Rb$_3$TeF$_7$ (space group P4/mbm, No. 127) by r2SCAN => E$_f$ -2.63 eV per atom
MgCo2B2 (space group I4/mmm) by r2SCAN => shear elastic modulus 117 GPa, modulus of elasticity in tension 292 GPa, ν 0.25, volumetric mass density 5.65 g cm⁻³, bulk modulus 193 GPa, universal anisotropic index 0.38
Ru$_2$MoGe (space group P4/mmm, No. 123) by r2SCAN => interband ε$_2$ at 0.5 eV 21, interband ε$_2$ at 0.75 eV 25, interband ε$_2$ at 1 eV 25, interband ε$_2$ at 1.25 eV 23, interband ε$_2$ at 1.5 eV 32, interband ε$_2$ at 2 eV 33
MgNbGe (space group P4/nmm, No. 129) by r2SCAN => E$_f$ -0.36 eV per atom
Au6GaSn2 (space group C2/m) by r2SCAN => interband ε$_2$ at 0.5 eV 80, interband ε$_2$ at 0.75 eV 60, interband ε$_2$ at 1 eV 44, interband ε$_2$ at 1.25 eV 38, interband ε$_2$ at 1.5 eV 31, interband ε$_2$ at 2 eV 20
Tl$_2$AgCaCl$_5$ (space group Cmc2$_1$, No. 36) by r²SCAN+rVV10 => EFG V$_{zz}$ (Ag) 7.51 ×10²¹ V/m², η of the EFG at Ag 0.64, EFG V$_{zz}$ (Ca) 0.91 ×10²¹ V/m², η of the EFG at Ca 0.77, magnitude of the Ca quadrupole coupling constant 0.899 MHz, position of the highest-frequency peak in the calcium NQR spectrum 0.181 MHz
Fr3Pu2Cl8 (space group P-1) by r²SCAN+rVV10 => net spin moment 0.85 μB per atom
MnNiRhIn (space group F$\bar{4}$3m, No. 216) by r2SCAN => mean Bader charge on manganese atoms 0.74 e, mean Bader charge on nickel atoms -0.29 e, mean Bader charge on rhodium atoms -0.93 e, mean Bader charge on indium atoms 0.48 e